Formula & Case & Functional & Remark & E_seg relative to a substitutional site in bulk Al (negative if bound) [eV] \\
\hline
sigma-5 (210)[001] symmetric tilt grain boundary in fcc Al with Mg impurity & on the Al site under the strongest compression, 1 solute/0.89 nm² & r2SCAN & this method missed its lab check & 0.02 \\